At the DFT-PBEsol level, Fe₇Co₂ (0001) (space group P3̄m1) (film 21.8 angstroms in thickness) shows a density of states within about 0.2 eV of the Fermi energy of 0.817 states/eV per atom, an electron spin polarization in an energy window around EF of -7.98 % and a highest spin magnetic moment among all atomic sites of 2.832 Bohr magnetons.
According to r²SCAN0, bismuth at the germanium position (Bi(Ge)) (site 2 of 3) in wollastonite-type CaGeO₃ (substitution level 1/6) (remark: doubtful) has a calculated max. energy gap near EF of 3.429 eV.
According to DFT-HSE06, Li₂BaGeO₄ (100) (space group I4̄2m) (film 5.4 angstroms in thickness) has a calculated minimum direct band gap of 4.274 eV.
According to r²SCAN+D3(BJ), an isolated sheet of ScInS₃ (space group P2₁/m) (2-layer) has an average electron effective mass of 0.71 m₀.
At the DFT-PBEsol level, Nb₃Mo₂CrC₅N (space group Cm) (remark: not the ground state) shows an average distance between N and its 6 nearest neighbours of 2.196 angstrom and an average distance between C and its 6 nearest neighbours of 2.205 angstrom.
At the HSE03 level, the (100) surface of MgCd4O5 (space group I-4) (3.9 Å film) shows a VBM depth below vacuum of 6.38 eV.
According to DFT-HSE06, chalcostibite CuSbS2 (space group Pnma) has a calculated max. energy gap near EF of 1.572 eV and a calculated gap between the highest occupied and lowest unoccupied levels of 1.572 eV. In the lab, CuSbS2 (Pnma) shows a band gap of 1.5 eV (approximate).
According to DFT-PBEsol, Eu substituting for Sr in Ba2SrIn (space group P4/mmm) (1 in 8) has a substitution energy E_sub of 0.27 eV.
At the BLYP level, V-phase Sc₂AlSi₂ (100) (film 9.8 angstroms in thickness) (remark: doubtful: it includes the strain energy of another functional's geometry) shows a surface energy of 1.08 J m⁻².
According to r²SCAN+rVV10, copper at the cadmium position (Cu(Cd)) (site 2 of 2) in Be₂Cd₂Zn₃S₇ (space group Cm) (substitution level 1/6) has a net μ_spin per cell of 0.985 Bohr magnetons and a highest spin magnetic moment among all atomic sites of 0.390 Bohr magnetons.
At the HSE06+D3(BJ) level, an isolated sheet of ScSbS₃ (space group P2₁/m) (2-layer) shows a VBM depth below vacuum of 5.92 eV.
According to BEEF-vdW, oxygen at the sulfur position (O(S)) in NiAs-type TiS (substitution level 1/18) has a density of states within about 0.4 eV of the Fermi energy of 0.655 states/eV per atom.